Computed values

La1 Ni1 Si1 (P6̄m2) | r2SCAN | average Bader charge of La 1.50 e | average Bader charge of Ni -0.79 e | average Bader charge of Si -0.71 e
Eu5 Pd2 (C2/c) | r2SCAN | bulk modulus B0 29 GPa